We ran r²SCAN on cleavage through a sheet of Zr on Ru sites in the (0001) plane of Ru (space group P63/mmc) (3.95 Zr per nm² or 1 per 4 primitive cells of the plane, neutral cell, cut between atomic planes 2.13 Å apart) (remark: not checked against measurements) and found that its relaxed W_sep (total for the two surfaces) is 5.12 J m-2.
When a Si dangling bond (backed by two Si and one Ge, a centre of the Pb family) with added Cl near the interface of SiO2 on Si0.75Ge0.25(001) pseudomorphic to Si (0.9 Å from interface 1 on the Si0.75Ge0.25 side) is calculated with HSE (remark: one site in one model; the site was built around H, so may be tight; a lower structure may be missing; not checked against measurements), the Cl binding energy at fixed charge state q = 0 (free-atom reference, positive = bound) is 3.81 eV, the energy released on binding a free Cl atom when EF lies at the top of the Si0.75Ge0.25 valence band is 3.81 eV, the BE w.r.t. free Cl atom (positive = bound, midgap EF in Si0.75Ge0.25) is 3.81 eV and the chlorine binding energy referenced to the isolated atom in the n-type limit (Fermi energy at the CBM of Si0.75Ge0.25, positive if favorable) is 3.46 eV.